According to VASP (PBEsol), GaAs, doped with 10^15.4 cm⁻³ Mg, grown at 600 °C with anion share 0.5 and 10^−1 bar of hydrogen, annealed at 450 °C (remark: an upper limit) has a log₁₀ of the concentration of compensating charges in cm⁻³ of 12.
According to VASP (PBEsol with hybrid band edges), SnO containing 10^17.65 Tl atoms/cm³, grown at 475 °C and anion richness 1 (0 = anion-poor, 1 = anion-rich) (remark: an upper limit) has a log₁₀ of the concentration of compensating charges in cm⁻³ of 12.
According to VASP (PBEsol), SiGe alloy (Ge fraction: 5%, dopant: Al, doping level: 10^16.1/cm³, growth temperature: 700 °C) (remark: an upper limit) has a log₁₀ of the concentration of compensating charges in cm⁻³ of 12.
At the VASP (PBEsol with hybrid band edges) level, WS2:Ta (N_Ta = 10^20.54 cm⁻³, T_growth = 1100 °C, anion share = 0.9) (remark: an upper limit) shows a log₁₀ of the concentration of compensating charges in cm⁻³ of 12.
According to our DFT code (r2SCAN), zinc-doped GaAs with a dopant concentration of 10^18.45 cm⁻³, annealed at 550 °C after growth at 600 °C, an anion share of 0.45 and a hydrogen partial pressure of 10^−1 bar (remark: an upper limit) has a log₁₀ of the concentration of compensating charges in cm⁻³ of 12.
At the VASP (PBEsol with hybrid band edges) level, ZnSe with 42% ZnS, doped with 10^20.47 cm⁻³ Na, grown at 1000 °C with anion share 0.22 and 10^0 bar of hydrogen, annealed at 450 °C (remark: hydrogen from H2 or its compound with the anion, whichever gives it the lower chemical potential) shows a log₁₀ of the concentration of compensating charges in cm⁻³ of 19.32 and a dopant chemical potential relative to saturation of 0.432 eV.
According to our DFT code (r2SCAN), GaAs:Be (N_Be = 10^19.5 cm⁻³, T_growth = 550 °C, anion share = 0.3) (remark: an upper limit) has a log₁₀ of the concentration of compensating charges in cm⁻³ of 12.
At the DFT code (r2SCAN) level, beryllium-doped GaP with a dopant concentration of 10^17.7 cm⁻³, annealed at 550 °C after growth at 850 °C, an anion share of 0.45 and a hydrogen partial pressure of 10^−1 bar (remark: an upper limit) shows a log₁₀ of the concentration of compensating charges in cm⁻³ of 12.
At the DFT code (r2SCAN) level, Ge grown at 900 °C and doped with Ga to 10^20.22 cm⁻³ (remark: an upper limit) shows a log₁₀ of the concentration of compensating charges in cm⁻³ of 12.
According to VASP (PBEsol with hybrid band edges), MoSe2, doped with 10^20 cm⁻³ Nb, grown at 900 °C with anion share 0.7 (remark: an upper limit) has a log₁₀ of the concentration of compensating charges in cm⁻³ of 12.
At the VASP (PBEsol) level, MoS2:Nb (N_Nb = 10^20.5 cm⁻³, T_growth = 1100 °C, anion share = 0.8) (remark: an upper limit) shows a log₁₀ of the concentration of compensating charges in cm⁻³ of 12.
According to our DFT code (r2SCAN), Cu2O:Na (N_Na = 10^18 cm⁻³, T_growth = 900 °C, anion share = 0.4) has a log₁₀ of the concentration of compensating charges in cm⁻³ of 16.23.
According to VASP (PBEsol), Si with 5% Ge, doped with 10^19.23 cm⁻³ B, grown at 700 °C (remark: an upper limit) has a log₁₀ of the concentration of compensating charges in cm⁻³ of 12.
According to our DFT code (r2SCAN), GaSe:Cd (N_Cd = 10^16.3 cm⁻³, T_growth = 575 °C, anion share = 0.7) (remark: an upper limit) has a log₁₀ of the concentration of compensating charges in cm⁻³ of 12.
At the DFT code (r2SCAN) level, GeSi alloy (Si fraction: 5%, dopant: Ga, doping level: 10^19.9/cm³, growth temperature: 850 °C) (remark: an upper limit) shows a log₁₀ of the concentration of compensating charges in cm⁻³ of 12.
At the DFT code (r2SCAN) level, MoS2–WS2 alloy (10% WS2) doped with Nb to 10^18.5 cm⁻³, grown at 800 °C, anion share 1 and a hydrogen partial pressure of 10^−2 bar, with a post-growth anneal at 500 °C (remark: hydrogen from H2 or its compound with the anion, whichever gives it the lower chemical potential; an upper limit) shows a log₁₀ of the concentration of compensating charges in cm⁻³ of 12.
According to our DFT code (r2SCAN), Si grown at 650 °C and doped with Ga to 10^20.1 cm⁻³ (remark: an upper limit) has a log₁₀ of the concentration of compensating charges in cm⁻³ of 12.
At the DFT code (r2SCAN) level, SiGe alloy (Ge fraction: 20%, dopant: Ga, doping level: 10^19.5/cm³, growth temperature: 600 °C) (remark: an upper limit) shows a log₁₀ of the concentration of compensating charges in cm⁻³ of 12.
At the DFT code (r2SCAN) level, germanium-doped GaAs with a dopant concentration of 10^16.4 cm⁻³, annealed at 350 °C after growth at 550 °C, an anion share of 0 and a hydrogen partial pressure of 10^−3.5 bar (remark: an upper limit) shows a log₁₀ of the concentration of compensating charges in cm⁻³ of 12.
At the HSE06 defect energies with mass action level, WSe2:Nb (N_Nb = 10^20.6 cm⁻³, T_growth = 1000 °C, anion share = 0.75) (remark: an upper limit) shows a log₁₀ of the concentration of compensating charges in cm⁻³ of 12.
At the VASP (PBEsol) level, BP:Be (N_Be = 10^19 cm⁻³, T_growth = 1100 °C, anion share = 0.2) (remark: an upper limit) shows a log₁₀ of the concentration of compensating charges in cm⁻³ of 12.
At the HSE (33% exact exchange) defect energies with mass action level, CuAlS2, doped with 10^15 cm⁻³ Mg, grown at 950 °C with anion share 1 and copper share 1 shows a log₁₀ of the concentration of compensating charges in cm⁻³ of 17.28 and a dopant chemical potential relative to saturation of -1.09 eV.
At the VASP (PBEsol with hybrid band edges) level, SnO:K (N_K = 10^17 cm⁻³, T_growth = 400 °C, anion share = 1) (remark: an upper limit) shows a log₁₀ of the concentration of compensating charges in cm⁻³ of 12.
At the HSE (25% exact exchange, 33% in cubic BN) defect energies in mass action level, diamond (C), doped with 10^19.3 cm⁻³ B, grown at 1700 °C (remark: an upper limit) shows a log₁₀ of the concentration of compensating charges in cm⁻³ of 12.
According to VASP (PBEsol with hybrid band edges), BAs, doped with 10^18.6 cm⁻³ Be, grown at 900 °C with anion share 0.4 (remark: an upper limit) has a log₁₀ of the concentration of compensating charges in cm⁻³ of 12.
According to VASP (PBEsol with hybrid band edges), SnS:Na (N_Na = 10^17 cm⁻³, T_growth = 300 °C, anion share = 1) (remark: an upper limit) has a log₁₀ of the concentration of compensating charges in cm⁻³ of 12.
At the DFT code (r2SCAN) level, CdTe–ZnTe alloy (50% ZnTe) doped with P to 10^17.3 cm⁻³ and grown at 600 °C at anion share 0.1 (remark: an upper limit) shows a log₁₀ of the concentration of compensating charges in cm⁻³ of 12.
According to HSE (33% exact exchange) defect energies in mass action, P/S co-doped ZnTe (P: 10^17.5 cm⁻³, S: 10^17.5 cm⁻³, growth temperature: 700 °C, anion share: 0.5) (remark: an upper limit) has a log₁₀ of the concentration of compensating charges in cm⁻³ of 12.
According to HSE06 defect energies in mass action, Al-doped 4H-SiC (10^17.2 cm⁻³) grown at 1200 °C with an anion share of 1 (remark: an upper limit) has a log₁₀ of the concentration of compensating charges in cm⁻³ of 12.